[r²SCAN with semicore states] a-InGaZnO₄ (low density, 4.75 g/cc), O atom (bonded to 1 In, 1 Ga and 1 Zn at 1.81 to 2.07 Å), pristine structure from quench run 8 (remark: such values missed their lab check; a learned potential made the glass): ¹⁷O NMR quadrupolar coupling parameter C_Q = 5.10 MHz
[HSE06 on r²SCAN geometries] amorphous phase of In-Ga-Zn-O with 1:1:2 cation stoichiometry, O atom (bonded to 1 In and 2 Ga at 1.84 to 2.20 Å), pristine structure from quench run 5 (remark: such values missed their lab check; a learned potential made the glass): ¹⁷O NMR quadrupolar coupling parameter C_Q = 5.39 MHz
[LAK on r²SCAN geometries] amorphous phase of In-Ga-Zn-O with 2:2:1 cation stoichiometry, O atom (bonded to 1 In, 2 Ga and 1 Zn; 2.42 Å from the defect) at interstitial H (charge -1; as H on metal; nearest metals Ga at 1.7 Å, Zn at 1.7 Å, In at 3.0 Å, Ga at 3.0 Å and In at 3.2 Å) (remark: such values missed their lab check; a learned potential made the glass; usually not the lowest form at this charge; includes a lasting rearrangement of the glass; the sign means little, as η is near 1): ¹⁷O NMR quadrupolar coupling parameter C_Q = 2.85 MHz
[LAK on r²SCAN geometries] amorphous phase of In-Ga-Zn-O with 2:1:1 cation stoichiometry, O atom (bonded to 3 In and 1 Ga; 2.78 Å from the defect) at an O vacancy (charge +2; the missing O was bonded to 2 In and 2 Zn; nearest metals Zn at 2.2 Å, Zn at 2.4 Å, In at 2.5 Å, In at 2.7 Å and Ga at 2.9 Å) (remark: such values missed their lab check; a learned potential made the glass; includes a lasting rearrangement of the glass): ¹⁷O NMR quadrupolar coupling parameter C_Q = 2.32 MHz
[DFT (r2SCAN)] amorphous phase of In-Ga-Zn-O with 1:3:2 cation stoichiometry, O atom (bonded to 2 Ga and 1 Zn; to 1 In, 2 Ga and 1 Zn without the defect; 2.63 Å from the defect) at an O vacancy holding one H (charge -1; as H on metal; the missing O was bonded to 2 In, 1 Ga and 1 Zn; nearest metals Ga at 1.8 Å, In at 1.9 Å, Zn at 2.6 Å, In at 3.0 Å and Ga at 3.6 Å) (remark: such values missed their lab check; a learned potential made the glass; it may ionize in a larger cell; metals trap two of the electrons, and in HSE06 such forms are almost never as stable as charge +1): ¹⁷O NMR quadrupolar coupling parameter C_Q = 2.48 MHz, electric field gradient asymmetry parameter = 0.38